First-principles data

MgZnSi2O6 (space group R3) by DFT (LDA) -> volume 8.7 A^3/atom
NbTlGe2 (space group P63mc, hexagonal) by PET-MAD-S 1.6 (machine-learned potential) (remark: doubtful: it relaxed to a cell whose proportions differ from the given one's by over 8%) -> volume 21.4 A^3/atom
Au2LiRb (space group P4/mmm, tetragonal), pressure: 4 GPa by DFT (PBEsol) -> volume 19.6 A^3/atom
GaAl2B3N6 (space group P3m1) by DFT (r2SCAN) -> volume 8.3 A^3/atom